DFT results

Calculations on the (10-10) surface of Mg3PtAl3Ge2 (space group P-62m) (17.5 Å film) with r²SCAN yield a calculated band gap of 0.0 eV.
Calculations on a (110) surface slab of Ti3V (about 11 Å thick, with Hf for the outermost Ti) with HSE06 yield a calculated band gap of 0.0 eV.
Calculations on Ta4WC5 (100) (space group C2/m) (9.0 Å film) with vdW-DF-cx yield a calculated band gap of 0.0 eV.
Calculations on In3SbTe2 (IST) (space group Immm) with LDA yield a calculated band gap of 0.0 eV.
Calculations on FrRb2TaTe4 (space group I-42m) with OFR2 yield a calculated band gap of 1.5 eV.
Calculations on a two-dimensional crystal of CoS2O6F2 (cobalt(II) fluorosulfate) (space group P-3) (2 layers) with PBEsol+DMFT yield a calculated band gap of 5.5 eV.
With HSE06, we obtain for a (11-20) surface slab of YCuP (about 8 Å thick (on the ordered crystal's own axes), with Co for the outermost Cu) a calculated band gap of 0.0 eV.
Calculations on Rb2Na2Mg3CdBi4 (space group Fmm2) with LDA yield a calculated band gap of 0.0 eV.
With HSE06, we obtain for the (010) surface of V3WRu2 (space group Cmmm) (19.1 Å film) a calculated band gap of 0.0 eV.
Calculations on RhBi2 (010) (space group P2_1/c) (3.4 Å film) with HSE06 yield a calculated band gap of 0.0 eV. In experiments on bulk RhBi2 (phase not stated), the band gap is 0 eV (a metal, no gap).
With HSE06, we obtain for Fe4Pt2Pd3 (001) (space group C2/m) (15.3 Å film) a calculated band gap of 0.0 eV.
With r²SCAN, we obtain for a (110) surface slab of WIr (about 8 Å thick ({100} on the underlying cubic axes), with Ni for the outermost Ir) a calculated band gap of 0.0 eV.
With HSEsol+SOC, we obtain for CaLa2Zn (001) (space group Immm) (12.3 Å film) a calculated band gap of 0.0 eV.
With r2SCAN+D3(BJ), we obtain for a sheet of Al2Se3 (space group P3m1) (2 layers) (remark: doubtful: the gap is so narrow that the bands may be crossed or inverted) a calculated band gap of 0.0 eV. Experimentally, bulk Al2Se3 (α) has a band gap of 3.1 eV.
Calculations on Y2CoAl4Ge2 (001) (space group I4/mmm) (9.7 Å film) with PBEsol+DMFT yield a calculated band gap of 0.0 eV.
Calculations on PdNiF6 (11-20) (space group R-3) (4.9 Å film) with HISS yield a calculated band gap of 4.7 eV.
Calculations on NiSbAs (110) (space group Pmn2_1) (8.9 Å film) with HSE06 yield a calculated band gap of 0.0 eV.
With HISS, we obtain for the (010) surface of Ba2ThAg2Se5 (space group C2/m) (4.3 Å film) a calculated band gap of 3.1 eV.
Calculations on ordered Ba0.5Ca0.5As (space group P-6m2) with HSE06 yield a calculated band gap of 0.5 eV.
Calculations on ordered Sc0.5In0.5N (space group Pmc2_1) with HSE06 yield a calculated band gap of 2.8 eV.
Calculations on Zn2GePbAs4 (space group Fmm2) with r²SCAN yield a calculated band gap of 0.0 eV.
Calculations on Mg2PtAl (11-20) (space group P6_3/mmc) (10.9 Å film) with r²SCAN yield a calculated band gap of 0.0 eV.
Calculations on Fe3Al2Ge (10-10) (space group P6_3/mmc) (12.6 Å film) with HSEsol yield a calculated band gap of 0.0 eV.
Calculations on IrZn2Ge (0001) (space group P6_3/mmc) (8.2 Å film) with HSE06 yield a calculated band gap of 0.0 eV.
With r²SCAN, we obtain for the (010) surface of ScHf2Zr3N6 (space group C2/m) (14.4 Å film) a calculated band gap of 0.0 eV.
Calculations on LaAu2ZnGa (space group I-4m2) with HSE06 yield a calculated band gap of 0.0 eV.
Calculations on PdNi2 (100) (space group Immm) (3.9 Å film) with PBEsol yield a calculated band gap of 0.0 eV.
With r²SCAN, we obtain for NbNi4P2 (001) (space group P4_2/mnm) (7.0 Å film) a calculated band gap of 0.0 eV.
Calculations on Cs2K2CdP2 (11-20) (space group R-3m) (5.8 Å film) with PBEsol yield a calculated band gap of 0.6 eV.
With vdW-DF3-opt1, we obtain for NbNi2 (001) (space group Cmcm) (11.0 Å film) a calculated band gap of 0.0 eV.
With HSE12s, we obtain for Pt2NiPdAu2Ga2 (space group P4mm) a calculated band gap of 0.0 eV.
Calculations on the (100) surface of PbSn4S5 (space group I4) (9.1 Å film) with AM05 (remark: doubtful: the cells may differ in a second way, such as a distortion that only some of them made, so their differences needn't come from the stated change) yield a calculated band gap of 1.2 eV.